First-principles data

r²SCAN shifted to the HSE06 gap predicts that Rb2GeF6 [P63mc] has a direct absorption onset at α = 1 μm⁻¹ of 9.19 eV, a computed E_onset − Eg of 0.46 eV, a direct absorption onset at α = 10 μm⁻¹ of 9.54 eV, an α_direct at λ = 589 nm of 0.00 per μm and an ideal solar cell efficiency for a 0.5 μm thick absorber with direct absorption only of 0.0 %. r²SCAN+U shifted to the HSE06 gap predicts that orthorhombic FeRb2GeF6 [Immm, no. 71] has a direct absorption onset at α = 1 μm⁻¹ of 4.82 eV, a computed E_onset − Eg of 0.80 eV, a direct absorption onset at α = 10 μm⁻¹ of 5.30 eV, an α_direct at λ = 589 nm of 0.00 per μm and an ideal solar cell efficiency for a 0.5 μm thick absorber with direct absorption only of 0.0 %. r²SCAN shifted to the HSE06 gap gives palmierite-type V2Sr3O8 a direct absorption onset at α = 1 μm⁻¹ of 5.47 eV, a computed E_onset − Eg of 0.19 eV, a direct absorption onset at α = 10 μm⁻¹ of 5.59 eV, an α_direct at λ = 589 nm of 0.00 per μm and an ideal solar cell efficiency for a 0.5 μm thick absorber with direct absorption only of 0.0 %. r²SCAN+U shifted to the HSE06 gap gives rhombohedral Ni2O3H3Cl [R-3m, no. 166] a direct absorption onset at α = 1 μm⁻¹ of 5.13 eV, a computed E_onset − Eg of 1.02 eV, a direct absorption onset at α = 10 μm⁻¹ of 5.95 eV, an α_direct at λ = 589 nm of 0.00 per μm and an ideal solar cell efficiency for a 0.5 μm thick absorber with direct absorption only of 0.0 %. r²SCAN shifted to the HSE06 gap + spin-orbit coupling gives α-Bi2O5Se a direct absorption onset at α = 1 μm⁻¹ of 3.85 eV, a computed E_onset − Eg of 0.14 eV, a direct absorption onset at α = 10 μm⁻¹ of 4.21 eV, an α_direct at λ = 589 nm of 0.00 per μm and an ideal solar cell efficiency for a 0.5 μm thick absorber with direct absorption only of 0.2 %. r²SCAN shifted to the HSE06 gap gives Na2Ba6Ru2V2O17 [P63/mmc] a direct absorption onset at α = 1 μm⁻¹ of 2.94 eV, a computed E_onset − Eg of 0.04 eV, a direct absorption onset at α = 10 μm⁻¹ of 3.06 eV, an α_direct at λ = 589 nm of 0.00 per μm and an ideal solar cell efficiency for a 0.5 μm thick absorber with direct absorption only of 4.3 %. r²SCAN shifted to the HSE06 gap predicts that hexagonal Ti3La2O9 [P63/m, no. 176] has a direct absorption onset at α = 1 μm⁻¹ of 5.70 eV, a computed E_onset − Eg of 0.16 eV, a direct absorption onset at α = 10 μm⁻¹ of 5.87 eV, an α_direct at λ = 589 nm of 0.00 per μm and an ideal solar cell efficiency for a 0.5 μm thick absorber with direct absorption only of 0.0 %. r²SCAN+U+rVV10 shifted to the HSE06 gap gives trigonal PuMnKBr6 [P-31c, no. 163] a direct absorption onset at α = 1 μm⁻¹ of 5.24 eV, a computed E_onset − Eg of 1.85 eV, a direct absorption onset at α = 10 μm⁻¹ of 5.57 eV, an α_direct at λ = 589 nm of 0.00 per μm and an ideal solar cell efficiency for a 0.5 μm thick absorber with direct absorption only of 0.3 %. r²SCAN+rVV10 shifted to the HSE06 gap predicts that triclinic C30H34N8O8 [P-1, no. 2] has a direct absorption onset at α = 1 μm⁻¹ of 3.53 eV, a computed E_onset − Eg of 0.01 eV, a direct absorption onset at α = 10 μm⁻¹ of 3.53 eV, an α_direct at λ = 589 nm of 0.00 per μm and an ideal solar cell efficiency for a 0.5 μm thick absorber with direct absorption only of 1.0 %. r²SCAN+rVV10 shifted to the HSE06 gap predicts that monoclinic CdSr2BaBr8 [P2/m, no. 10] has a direct absorption onset at α = 1 μm⁻¹ of 4.56 eV, a computed E_onset − Eg of 0.16 eV, a direct absorption onset at α = 10 μm⁻¹ of 5.18 eV, an α_direct at λ = 589 nm of 0.00 per μm and an ideal solar cell efficiency for a 0.5 μm thick absorber with direct absorption only of 0.0 %. r²SCAN shifted to the HSE06 gap gives triclinic Ga2CdSeS3 [P1, no. 1] a direct absorption onset at α = 1 μm⁻¹ of 3.07 eV, a computed E_onset − Eg of 0.08 eV, a direct absorption onset at α = 10 μm⁻¹ of 3.95 eV, an α_direct at λ = 589 nm of 0.00 per μm and an ideal solar cell efficiency for a 0.5 μm thick absorber with direct absorption only of 3.9 %. r²SCAN+rVV10 shifted to the HSE06 gap gives triclinic C6H3ClF5N [P-1, no. 2] a direct absorption onset at α = 1 μm⁻¹ of 5.53 eV, a computed E_onset − Eg of 0.60 eV, a direct absorption onset at α = 10 μm⁻¹ of 5.59 eV, an α_direct at λ = 589 nm of 0.00 per μm and an ideal solar cell efficiency for a 0.5 μm thick absorber with direct absorption only of 0.0 %. r²SCAN shifted to the HSE06 gap gives beta-NaFeO2-type MgSiN2 a direct absorption onset at α = 1 μm⁻¹ of 6.14 eV, a computed E_onset − Eg of 0.61 eV, a direct absorption onset at α = 10 μm⁻¹ of 6.71 eV, an α_direct at λ = 589 nm of 0.00 per μm and an ideal solar cell efficiency for a 0.5 μm thick absorber with direct absorption only of 0.0 %. r²SCAN shifted to the HSE06 gap gives trigonal Al3Sr3Ge2SbO14 [P321, no. 150] a direct absorption onset at α = 1 μm⁻¹ of 5.74 eV, a computed E_onset − Eg of 0.27 eV, a direct absorption onset at α = 10 μm⁻¹ of 6.49 eV, an α_direct at λ = 589 nm of 0.00 per μm and an ideal solar cell efficiency for a 0.5 μm thick absorber with direct absorption only of 0.0 %. r²SCAN+rVV10 shifted to the HSE06 gap gives rhombohedral Ac3Na4SbS8 [R-3m, no. 166] a direct absorption onset at α = 1 μm⁻¹ of 2.91 eV, a computed E_onset − Eg of 0.35 eV, a direct absorption onset at α = 10 μm⁻¹ of 3.04 eV, an α_direct at λ = 589 nm of 0.00 per μm and an ideal solar cell efficiency for a 0.5 μm thick absorber with direct absorption only of 4.9 %. r²SCAN shifted to the HSE06 gap predicts that perovskite ScPrO3 (remark: 4f levels left out) has a direct absorption onset at α = 1 μm⁻¹ of 6.15 eV, a computed E_onset − Eg of 0.06 eV, a direct absorption onset at α = 10 μm⁻¹ of 6.48 eV, an α_direct at λ = 589 nm of 0.00 per μm and an ideal solar cell efficiency for a 0.5 μm thick absorber with direct absorption only of 0.0 %. r²SCAN shifted to the HSE06 gap gives tetragonal InGeNbO6 [P42nm, no. 102] a direct absorption onset at α = 1 μm⁻¹ of 4.51 eV, a computed E_onset − Eg of 0.78 eV, a direct absorption onset at α = 10 μm⁻¹ of 5.06 eV, an α_direct at λ = 589 nm of 0.00 per μm and an ideal solar cell efficiency for a 0.5 μm thick absorber with direct absorption only of 0.0 %. r²SCAN+rVV10 shifted to the HSE06 gap gives monoclinic HfGeBr6 [C2/m, no. 12] a direct absorption onset at α = 1 μm⁻¹ of 3.17 eV, a computed E_onset − Eg of 0.05 eV, a direct absorption onset at α = 10 μm⁻¹ of 3.28 eV, an α_direct at λ = 589 nm of 0.00 per μm and an ideal solar cell efficiency for a 0.5 μm thick absorber with direct absorption only of 3.0 %. r²SCAN shifted to the HSE06 gap predicts that trigonal Al2Tl2Sb2O7 [P-3m1, no. 164] has a direct absorption onset at α = 1 μm⁻¹ of 4.27 eV, a computed E_onset − Eg of 0.20 eV, a direct absorption onset at α = 10 μm⁻¹ of 4.71 eV, an α_direct at λ = 589 nm of 0.00 per μm and an ideal solar cell efficiency for a 0.5 μm thick absorber with direct absorption only of 0.0 %. r²SCAN shifted to the HSE06 gap gives rhombohedral CuCmO2 [R-3m, no. 166] a direct absorption onset at α = 1 μm⁻¹ of 4.02 eV, a computed E_onset − Eg of 0.29 eV, a direct absorption onset at α = 10 μm⁻¹ of 4.22 eV, an α_direct at λ = 589 nm of 0.00 per μm and an ideal solar cell efficiency for a 0.5 μm thick absorber with direct absorption only of 0.0 %. r²SCAN shifted to the HSE06 gap gives monoclinic Ba2P6O17 [P21/c, no. 14] a direct absorption onset at α = 1 μm⁻¹ of 7.87 eV, a computed E_onset − Eg of 0.79 eV, a direct absorption onset at α = 10 μm⁻¹ of 8.80 eV, an α_direct at λ = 589 nm of 0.00 per μm and an ideal solar cell efficiency for a 0.5 μm thick absorber with direct absorption only of 0.0 %. r²SCAN shifted to the HSE06 gap gives RbSrAlF6 [Imma] a direct absorption onset at α = 1 μm⁻¹ of 9.08 eV, a computed E_onset − Eg of 0.16 eV, a direct absorption onset at α = 10 μm⁻¹ of 10.00 eV, an α_direct at λ = 589 nm of 0.00 per μm and an ideal solar cell efficiency for a 0.5 μm thick absorber with direct absorption only of 0.0 %. r²SCAN+U shifted to the HSE06 gap gives monoclinic K2Co3V2O10H2 [C2/m, no. 12] a direct absorption onset at α = 1 μm⁻¹ of 3.95 eV, a computed E_onset − Eg of 0.08 eV, a direct absorption onset at α = 10 μm⁻¹ of 4.09 eV, an α_direct at λ = 589 nm of 0.00 per μm and an ideal solar cell efficiency for a 0.5 μm thick absorber with direct absorption only of 0.0 %. r²SCAN+rVV10 shifted to the HSE06 gap gives rhombohedral DyRbS2 [R-3m, no. 166] (remark: 4f levels left out) a direct absorption onset at α = 1 μm⁻¹ of 3.92 eV, a computed E_onset − Eg of 0.73 eV, a direct absorption onset at α = 10 μm⁻¹ of 3.97 eV, an α_direct at λ = 589 nm of 0.00 per μm and an ideal solar cell efficiency for a 0.5 μm thick absorber with direct absorption only of 0.1 %. r²SCAN+rVV10 shifted to the HSE06 gap predicts that monoclinic HfSc2Rb2S6 [C2/m, no. 12] has a direct absorption onset at α = 1 μm⁻¹ of 3.42 eV, a computed E_onset − Eg of 0.82 eV, a direct absorption onset at α = 10 μm⁻¹ of 3.48 eV, an α_direct at λ = 589 nm of 0.00 per μm and an ideal solar cell efficiency for a 0.5 μm thick absorber with direct absorption only of 1.2 %. r²SCAN shifted to the HSE06 gap predicts that orthorhombic NbCsB2O6 [Pmn21, no. 31] has a direct absorption onset at α = 1 μm⁻¹ of 5.44 eV, a computed E_onset − Eg of 0.62 eV, a direct absorption onset at α = 10 μm⁻¹ of 5.75 eV, an α_direct at λ = 589 nm of 0.00 per μm and an ideal solar cell efficiency for a 0.5 μm thick absorber with direct absorption only of 0.0 %. r²SCAN+rVV10 shifted to the HSE06 gap gives triclinic PbAlO2H2F3 [P-1, no. 2] a direct absorption onset at α = 1 μm⁻¹ of 6.33 eV, a computed E_onset − Eg of 0.41 eV, a direct absorption onset at α = 10 μm⁻¹ of 6.54 eV, an α_direct at λ = 589 nm of 0.00 per μm and an ideal solar cell efficiency for a 0.5 μm thick absorber with direct absorption only of 0.0 %. r²SCAN shifted to the HSE06 gap gives TlPaF6 [R-3m] a direct absorption onset at α = 1 μm⁻¹ of 5.35 eV, a computed E_onset − Eg of 0.63 eV, a direct absorption onset at α = 10 μm⁻¹ of 6.85 eV, an α_direct at λ = 589 nm of 0.00 per μm and an ideal solar cell efficiency for a 0.5 μm thick absorber with direct absorption only of 0.0 %. r²SCAN shifted to the HSE06 gap gives Rb2NaGaO3 [C2/m] a direct absorption onset at α = 1 μm⁻¹ of 4.45 eV, a computed E_onset − Eg of 0.19 eV, a direct absorption onset at α = 10 μm⁻¹ of 5.21 eV, an α_direct at λ = 589 nm of 0.00 per μm and an ideal solar cell efficiency for a 0.5 μm thick absorber with direct absorption only of 0.0 %. r²SCAN+rVV10 shifted to the HSE06 gap predicts that C10H20Br2GeS4 [P2/c] has a direct absorption onset at α = 1 μm⁻¹ of 4.23 eV, a computed E_onset − Eg of 0.55 eV, a direct absorption onset at α = 10 μm⁻¹ of 4.39 eV, an α_direct at λ = 589 nm of 0.00 per μm and an ideal solar cell efficiency for a 0.5 μm thick absorber with direct absorption only of 0.0 %. r²SCAN+rVV10 shifted to the HSE06 gap gives orthorhombic ordered In0.5Ga0.5PS4 [P222, no. 16] a direct absorption onset at α = 1 μm⁻¹ of 3.69 eV, a computed E_onset − Eg of 0.05 eV, a direct absorption onset at α = 10 μm⁻¹ of 4.19 eV, an α_direct at λ = 589 nm of 0.00 per μm and an ideal solar cell efficiency for a 0.5 μm thick absorber with direct absorption only of 0.6 %. r²SCAN shifted to the HSE06 gap gives orthorhombic InSc2IO8 [Cmmm, no. 65] a direct absorption onset at α = 1 μm⁻¹ of 4.28 eV, a computed E_onset − Eg of 0.84 eV, a direct absorption onset at α = 10 μm⁻¹ of 4.76 eV, an α_direct at λ = 589 nm of 0.00 per μm and an ideal solar cell efficiency for a 0.5 μm thick absorber with direct absorption only of 0.0 %.